Calculated properties

TiIrGe (Pnma, orthorhombic), (210) surface plane by r2SCAN meta-GGA => E_vac − E_F 4.57 eV
CaAl₂Si₆O₁₆ (P1, triclinic) by r2SCAN, of the electrons alone, at long wavelengths => double refraction 0.021, refractive index (RI) 1.520
C15 NpIr₂ by r2SCAN, with independent particles => 193 nm k value of the film 2.28, film refractive index at 193 nm 1.43
Bi₂ScSe₄Cl (C2/m, monoclinic) by r2SCAN+rVV10 => mass per unit volume 6.55 g/cm^3, ΔE vs. competing phases 51 meV/atom, cohesive energy 3.73 eV per atom
Si₂BP (I-42d, tetragonal) by strained cells' stresses (r2SCAN+rVV10) => longitudinal modulus M passed to AMSET 268 GPa
barium zincate (BaZnO₂) (P3₁21, trigonal) by HSE06 hybrid DFT => theoretical direct gap E_g^dir 4.00 eV, theoretical fundamental gap including spin–orbit effects 3.97 eV, mass per unit volume 5.79 g/cm^3, ΔE vs. competing phases -16 meV/atom
SrGaSn (P6₃/mmc, hexagonal), (10-14) surface plane by r2SCAN meta-GGA => E_vac − E_F 3.69 eV
Tm₃Pd₄Ge₄ (Immm, orthorhombic) by r2SCAN meta-GGA (remark: 4f moments left out) => magnetic moment per atom 0.00 μB per atom
SrAu₂Sb₂ (P2₁/m, monoclinic) by anisotropic Eliashberg theory in r2SCAN => T_c (anisotropic Eliashberg, r2SCAN) 1.2 K
La12Ni6Pb (Im-3), (100) surface, no spin by r2SCAN meta-GGA => E_vac − E_F 2.81 eV
Nd6RuO12 (R-3) by r2SCAN meta-GGA => formation enthalpy -3.11 eV per atom
Cu₃VO₆ (Cmc2₁, orthorhombic) by r2SCAN+U (remark: without scattering by spins) => a-axis lattice thermal conductivity κ_lat at 300 K (r2SCAN+U, phonon BTE) 1.54 W/m-K, b-axis κ_L at 300 K from the phonon BTE with r2SCAN+U 0.69 W/m-K, c-axis lattice thermal conductivity at 300 K from the Boltzmann transport equation with r2SCAN+U 2.19 W/m-K, lattice thermal conductivity along the most conductive direction at 300 K (BTE, r2SCAN+U) 2.19 W/m-K, κ_l,avg (300 K, isotopically pure, BTE, r²SCAN+U) 1.48 W/m-K
CaHf₄N₆ (Cmcm, orthorhombic) by HSE06 hybrid DFT => magnetic moment per atom 0.00 μB per atom
BaCuGa (P6₃/mmc, hexagonal) by rev-vdW-DF2 => magnetic moment per atom 0.00 μB per atom
Pb₂OSe (P2₁/m, monoclinic) by G0W0 with spin-orbit coupling => theoretical energy band gap 2.04 eV
BaSn₂Bi (Cm, monoclinic) by DFT (PBEsol) => rigidity modulus 18 GPa, Young modulus 46 GPa
MgHg₄Te₅ (I-4m2, tetragonal) by HSE06 hybrid DFT => magnetic moment per atom 0.00 μB per atom
BaPdO₃ (Pm-3m, cubic) by r2SCAN meta-GGA => mass per unit volume 7.25 g/cm^3, ΔE vs. competing phases 181 meV/atom, cohesive energy 4.41 eV per atom, N(E_F) 0.89 per eV per atom
FeSi-type RuSi (P213) by DD-RSH-CAM with spin-orbit coupling => theoretical minimum direct energy gap less the fundamental gap with the dielectric-dependent range-separated hybrid DD-RSH-CAM 0.10 eV
InV₃O₈ (P1, triclinic) by r2SCAN+U => frequency of the lowest-lying optical mode 111 cm⁻¹
yttrium pyrogermanate (Y₂Ge₂O₇) (P2₁/c, monoclinic) by r2SCAN meta-GGA (remark: without LO-TO splitting) => highest-frequency Γ mode without LO–TO splitting 992 cm⁻¹
ThW2O8 (C2/c) by HSE06 hybrid DFT => theoretical energy band gap 5.54 eV
Y₂TeS₂ (Immm, orthorhombic) by AMSET without the carriers' screening of phonons (r2SCAN's bands fitted to HSE06's, with spin-orbit coupling) => fraction of hole scattering due to polar phonons in the pure crystal at 600 K 94 %, p-type power factor anisotropy at 600 K (AMSET, best-axis peak over worst-axis value at the same doping) 11.3, maximum p-type power factor along the best axis at 600 K from AMSET 10.0 μW/(cm K²), AMSET electrical conductivity at 600 K for a hole concentration of 10¹⁹ cm⁻³ 7 S/cm, μ_h (p = 10¹⁹ cm⁻³, 600 K, AMSET) 5 cm2/V·s
zinc oxysulfate (Zn₃O(SO₄)₂) (P2₁/m, monoclinic), (010) surface plane by r2SCAN meta-GGA => E_surf 0.58 J/m^2
TiGeO₄ (Cmmm, orthorhombic), gap: own, wavelength: 589, thickness: 500 by r2SCAN with independent particles and r2SCANh's gap, at long wavelengths => n(0) (IPA) 2.22, long-wavelength birefringence in the independent-particle approximation 0.161
Ta₂BC (R-3m, rhombohedral) by r2SCAN meta-GGA => mass per unit volume 13.80 g/cm^3, ΔE vs. competing phases 93 meV/atom, cohesive energy 8.12 eV per atom, N(E_F) 0.30 per eV per atom
PaSc (R-3m, rhombohedral) by r2SCAN+rVV10 => mass per unit volume 9.55 g/cm^3, cohesive energy 5.40 eV per atom, N(E_F) 1.84 per eV per atom
LiSiBO₄ (I-4, tetragonal) by GW (G₀W₀@r2SCAN) => theoretical energy band gap 10.27 eV
RbTlSiS₃ (C2/m, monoclinic) by r2SCAN+rVV10, without spin-orbit coupling, over all directions => m_e* 1.09 mₑ
ZrRhCu (P4/nmm, tetragonal) by r2SCAN meta-GGA => bandwidth of hyperbolic dispersion 0.00 eV, CIELAB chroma C*_ab 7, L* 73, CIELAB a* -2, b* (yellowness/blueness) -7, smallest eigenvalue of the plasma frequency tensor 3.14 eV
Ca₃SnSe₄ (P4/mmm, tetragonal) by derived from AMSET without the carriers' screening of phonons (r2SCAN's bands fitted to HSE06's, with spin-orbit coupling), and from the phonons' Boltzmann equation (r2SCAN) => peak n-type ZT at 600 K with the lattice thermal conductivity scaled from 300 K 0.227
YGaTeO6 (P-31c) by HSE06 hybrid DFT => theoretical direct gap E_g^dir 5.43 eV